Computed values

InAlTe2 (space group I-42d) by r2SCAN+rVV10 -> volume 33 Å³ per atom
W7N (space group I4/m) by r2SCAN -> volume 15 Å³ per atom
Ag3Hg2AsI4 (space group I-4m2) by r2SCAN -> volume 35 Å³ per atom
Gd3Al5O12 (gadolinium aluminum garnet) (space group Ia-3d) by r2SCAN -> volume 11 Å³ per atom
GdAuO3 (space group Pbcm) by r2SCAN -> volume 14 Å³ per atom
molybdenum ruthenium iridium boride MoRuIrB6 (space group Ama2) by r2SCAN -> volume 9 Å³ per atom
Sr2AgCu2V3O12 (space group I4_1/a) by r2SCAN+U -> volume 13 Å³ per atom
Ge2Ta2O9 (space group R-3c) by r2SCAN -> volume 11 Å³ per atom